First-principles data

Q: What does SevenNet-l3i5 (machine-learned potential) give for tetragonal FePt2Sb (I4/mmm, no. 139)?
A: The C44 is 40.71 GPa, the Poisson's ratio (Hill) is 0.416, the aggregate compressional wave velocity VP is 3.760 km s⁻¹, the speed of sound (shear waves, polycrystal) is 1.426 km s⁻¹ and the Debye temperature ΘD from the average sound velocity is 190.8 K.

Task: estimate the PET-OMat-S (machine-learned potential) result for tetragonal Ga2AlP2Sb (I-4m2, no. 119).
Answer: C44 47.34 GPa, Poisson's ratio (Hill) 0.256, Vickers hardness predicted by an empirical model 5.652 GPa, aggregate compressional wave velocity VP 5.277 km s⁻¹, speed of sound (shear waves, polycrystal) 3.022 km s⁻¹ and Debye temperature ΘD from the average sound velocity 348.2 K